Calculated properties

| formula | symmetry | case | functional | remark | result |
|---|---|---|---|---|---|
| ordered GaAs<sub>0.5</sub>Sb<sub>0.5</sub> | Cm, No. 8 | +1.5% [100] uniaxial strain | PET-OMat-S (machine-learned potential) | - | energy relative to the unstrained cell 1.747 meV/atom; uniaxial stress, positive in tension 1.393 GPa |
| L12 MnPt<sub>3</sub> | - | +0.8% biaxial strain parallel to (110) | DFT (PBEsol) | - | lowest optical phonon at the zone centre (negative if imaginary) 120.7 cm⁻¹ |
| Sc-Rh-Ni compound ScRhNi2 | P4/mmm, #123 | lattice fixed to that of ScRhPt2 | r²SCAN+rVV10 | - | net moment 0.31 μB/atom |
| Ag2GeSe2Te | Imm2 | - | DFT (PBEsol) | - | bulk modulus 54 GPa |
| intermetallic MgNb<sub>2</sub>Ir<sub>3</sub> | P4/mmm, No. 123 | - | HSE06 hybrid DFT | - | bulk modulus 214 GPa |
| Ba2AgO3 | Immm | - | DFT-LDA | - | volume 17.3 Å³/atom |
| ordered Sc<sub>0.5</sub>In<sub>0.5</sub>N | R-3m, No. 166 | at p = 9 GPa | r2SCAN meta-GGA | - | change in volume -4.067 % |
| CaMnSi<sub>2</sub>O<sub>6</sub> | R-3, No. 148 | -2% [11-20] uniaxial strain | r2SCAN meta-GGA | without LO-TO splitting | top optical phonon 1089 cm-1 |